{"formula": "IrPd3Ge2", "sg": "Ibam", "case": "193Ir Mössbauer spectrum", "xc": "r2SCAN meta-GGA", "isomer shift against Ir metal (Ir) [mm/s]": -0.61}